Task: estimate the r2SCAN meta-GGA result for a Ge substitutional on Ga (GeGa) (site 3 of 3) in Fe-Ir-Ga compound FeIr6Ga5 (C2/m) (site fraction 1/10).
Answer: lattice constant a 7.384 Å, lattice constant b 12.86 Å, lattice constant c 4.288 Å, mean distance from the doped site to its 8 nearest neighbours 2.592 Å and change in volume per atom 0.316 %

Task: estimate the r2SCAN meta-GGA result for Cd4Zn3SeTe6 (R3m).
Answer: lattice constant a 4.452 Å and lattice constant c 76.81 Å

Q: What does r2SCAN meta-GGA give for a Cu substitutional on Zn (CuZn) (site 2 of 2) in BeZnTe2 (beryllium zinc telluride) (Cm) (site fraction 1/8)?
A: The lattice constant a is 13.77 Å, the lattice constant b is 4.116 Å, the lattice constant c is 7.223 Å, the mean distance from the doped site to its 4 nearest neighbours is 2.561 Å and the change in volume per atom is -0.974 %.

Task: estimate the r2SCAN meta-GGA result for an Y substitutional on In (YIn) (6-fold site) in Ni-In compound Ni2In3 (P-3m1) (site fraction 1/18).
Answer: lattice constant a 4.421 Å, lattice constant c 5.280 Å, mean distance from the doped site to its 6 nearest neighbours 2.723 Å and change in volume per atom 1.580 %

Task: estimate the r2SCAN meta-GGA result for Sc6RuGe2 (scandium ruthenium germanide) (P-62m).
Answer: lattice constant a 7.258 Å, lattice constant c 4.032 Å, density 4.658 g/cm³, mean distance to the nearest neighbour 2.810 Å and shortest distance between two atoms 2.696 Å

Task: estimate the r2SCAN meta-GGA result for a Ca substitutional on Yb (CaYb) in cubic Laves phase YbIr2 (site fraction 1/8).
Answer: lattice constant a 7.481 Å, mean distance from the doped site to its 16 nearest neighbours 3.162 Å and change in volume per atom 0.403 %

Q: What does r2SCAN meta-GGA give for a Ge substitutional on As (GeAs) (site 2 of 2) in In3N2As (P3m1) (site fraction 1/6)?
A: The lattice constant a is 3.734 Å, the lattice constant c is 19.10 Å, the mean distance from the doped site to its 4 nearest neighbours is 2.557 Å and the change in volume per atom is -0.236 %.

Task: estimate the r2SCAN meta-GGA result for HfTi3Mo4C8 (hafnium titanium molybdenum carbide) (P-1).
Answer: lattice constant a 5.336 Å, lattice constant b 5.387 Å and lattice constant c 6.167 Å